crystal; space group; system; method; remark; result
Ag3SbS2Se2; C2; P substituting for S, 1 in 8; r²SCAN; -; "lattice constant a 13.19 Å; lattice constant b 5.877 Å; lattice constant c 5.912 Å; mean distance from the doped site to its 4 nearest neighbours 2.421 Å; change in volume per atom -0.118 %"
S2SnSr(010); No. 11; 6.2-Å-thick slab; EV93; -; ionization energy 4.01 eV
MgBiS2Br; -; (100) film, about 13 Å thick (on the ordered crystal's own axes), with Sb for the outermost Bi; HSE06; -; electron affinity 4.22 eV
CaLi4Sb2(10-11); No. 166; 7.9-Å-thick slab; r2SCAN+rVV10; -; electron affinity 1.65 eV
Nb3V8Zr; No. 156; -; PBEsol; -; density of states within about 0.4 eV of the Fermi level 1.145 states/eV per atom
diamond-cubic Ge; Fd-3m; Zn substituting for Ge, 1 in 54; PBEsol; -; density of states within about 0.4 eV of the Fermi level 0.107 states/eV per atom
Al5As8Ga3; No. 25; neutral V_Ga defect (site 2 of 2), supercell of 64 atoms; HSE06; -; "theoretical widest gap near the Fermi level 1.649 eV; theoretical gap between filled and empty levels 0.000 eV"
CdS3Zn2(10-10); No. 157; 17.5-Å-thick slab; r2SCAN+D3(BJ)-ATM; -; surface energy 0.55 J/m2
CoNi5PdSb; I212121; -; PET-OMat-S (machine-learned potential); -; energy of formation -0.03 eV/atom
Mo2S2SeTe; C2/m; sheet, 3 layers; r2SCAN+rVV10; doubtful; ionization energy 4.78 eV
Ag2In; No. 187; Sn_In defect (site 1 of 3), 1 in every 16 substituted; r²SCAN; doubtful; density of states within about 0.4 eV of the Fermi level 0.252 states/eV per atom
AgCaLaTe3(001); No. 11; 9.5-Å-thick slab; LDA; -; electron affinity 4.49 eV
Ca2Pd9Bi; P4/mmm; neutral Pd vacancy (site 3 of 4), 24-atom cell, from the pure elements; HSE06; doubtful: it includes the strain energy of another functional's geometry; defect formation energy 1.28 eV
Ga2LaLuO6; No. 155; -; r2SCAN+D3(BJ)-ATM; -; volume 11.2 Å³/atom
Ag3BaSb2; No. 2; neutral N_i defect, supercell of 24 atoms; BEEF-vdW; -; density of states within about 0.4 eV of the Fermi level 0.242 states/eV per atom
LaIr2Al3; Cmcm; (110) surface, 6.2 Å film; HSE06; -; density of states within about 0.2 eV of the Fermi level 0.403 states/eV per atom
GaInSe2; No. 187; Pb_Ga defect (next to 1 In and 3 Se), 1 in every 12 substituted; GAM; doubtful: it includes the strain energy of another functional's geometry; substitution energy 1.06 eV
In2RhY6; No. 189; neutral In_i defect, supercell of 27 atoms; r2SCAN+SOC; -; density of states within about 0.4 eV of the Fermi level 1.014 states/eV per atom
CdO2Zn; No. 160; N_O defect (next to 3 Cd and 1 Zn), 1 in every 16 substituted; PBEsol; -; theoretical gap between filled and empty levels 0.000 eV
Ag2Cu5Ni; No. 47; Li_Cu defect (next to 2 Ag and 10 Cu), 1 in every 20 substituted; PBEsol; -; density of states within about 0.4 eV of the Fermi level 0.449 states/eV per atom
Pt2Si4TiW; No. 123; substitutional vanadium on the Ti site, 1 in every 4 substituted; HISS; -; "density of states within about 0.4 eV of the Fermi level 0.272 states/eV per atom; spin polarisation near the Fermi level -15.42 %; net spin moment of the cell 4.663 μB; largest spin moment on one atom 2.314 μB"
P2PdW; No. 194; Bi_P defect, 1 in every 16 substituted; TM; -; density of states within about 0.4 eV of the Fermi level 0.324 states/eV per atom
LiLuSTe; P3m1; -; PET-OMAD-S+D3(BJ) (machine-learned potential); -; volume 23.8 Å³/atom
CaMgO8Sc4; No. 160; Cd_Sc defect (4-fold site), 1 in every 16 substituted; r2SCAN+rVV10; -; substitution energy 7.92 eV